First-principles data

1. MgTi2C [R-3m]: r2SCAN+SOC cell volume per atom 15 Å³/atom
2. KIBr2 [P63/mmc]: HSE06 cell volume per atom 50 Å³/atom
3. Pb5Sb2OTe [#123]: N12 heat of formation -0.2 eV/atom
4. Ca2MnO2Cl2 [I4/mmm]: HSE06 (remark: doubtful) calculated band gap E_g 1.2 eV